Relaxed structures from a DFT study of the reaction MoOCl4* → MoOCl3* + Cl* on Si-terminated tetragonal MoSi2(112) precovered with 7.3 H per nm²

They can include metastable forms and reference structures, such as a clean host or a free molecule. Learned potentials proposed many of the starting structures, and made any amorphous part.

A slab (H9Mo24Si60), relaxed in rev-vdW-DF2 with the first 48 atoms held:
93
Lattice="12.8556 0 0 -3.222 9.6417 0 0 0 25" pbc="T T F"
Si 3.178 3.18 6
Si 9.606 3.18 6
Si -0.039 6.394 6
Si 6.389 6.394 6
Si 3.172 9.608 6
Si 9.6 9.608 6
Si 5.609 2.397 6.673
Si 12.036 2.397 6.673
Si 2.392 5.611 6.673
Si 8.82 5.611 6.673
Si -0.825 8.825 6.673
Si 5.603 8.825 6.673
Mo 1.581 1.583 7.321
Mo 8.009 1.583 7.321
Mo 4.793 4.797 7.321
Mo 11.22 4.797 7.321
Mo 1.576 8.011 7.321
Mo 8.004 8.011 7.321
Si 3.982 0.769 7.968
Si 10.41 0.769 7.968
Si 0.765 3.983 7.968
Si 7.193 3.983 7.968
Si 3.977 7.197 7.968
Si 10.404 7.197 7.968
Si 3.196 3.199 8.641
Si 9.624 3.199 8.641
Si -0.02 6.413 8.641
Si 6.407 6.413 8.641
Si 3.191 9.627 8.641
Si 9.619 9.627 8.641
Mo 5.597 2.385 9.289
Mo 12.024 2.385 9.289
Mo 2.38 5.599 9.289
Mo 8.808 5.599 9.289
Mo -0.836 8.813 9.289
Mo 5.591 8.813 9.289
Si 1.57 1.571 9.937
Si 7.997 1.571 9.937
Si 4.781 4.785 9.937
Si 11.209 4.785 9.937
Si 1.564 7.999 9.937
Si 7.992 7.999 9.937
Si 4 0.787 10.609
Si 10.428 0.787 10.609
Si 0.784 4.001 10.609
Si 7.212 4.001 10.609
Si 3.995 7.215 10.609
Si 10.423 7.215 10.609
Mo 3.185 3.203 11.288
Mo 9.614 3.187 11.322
Mo -0.034 6.393 11.287
Mo 6.397 6.409 11.299
Mo 3.192 9.616 11.291
Mo 9.595 9.599 11.267
Si -0.744 2.34 11.803
Si 5.603 2.406 11.86
Si 2.382 5.623 11.872
Si 8.818 5.61 11.885
Si 5.614 8.817 11.867
Si -0.853 8.862 11.853
Si 8.01 1.579 12.707
Si 4.784 4.801 12.704
Si 11.197 4.864 12.671
Si 1.588 7.997 12.692
Si 8.027 8.05 12.734
Si 1.57 1.556 12.825
Mo 4.037 0.814 13.165
Mo 10.437 0.794 13.228
Mo 0.817 4.026 13.212
Mo 7.192 4.016 13.235
Mo -2.412 7.23 13.219
Mo 4 7.237 13.221
Si 3.166 9.622 13.85
Si 0.014 0.007 13.892
Si 3.228 3.151 13.853
Si 9.461 3.236 13.923
Si 0.023 6.358 13.871
Si 6.356 6.461 13.853
Si 11.737 2.815 14.125
Si -0.475 8.686 14.308
Si 5.723 2.355 14.506
Si 2.687 5.43 14.511
Si 8.625 5.974 14.515
Si 5.503 9.054 14.508
H 0.275 3.447 14.928
H 6.672 3.99 14.91
H 10.253 6.882 14.936
H 3.582 7.039 14.918
H 10.221 0.553 14.954
H 5.663 2.26 16.005
H 2.565 5.374 16.007
H 8.584 5.818 16.008
H 5.438 8.932 16.003
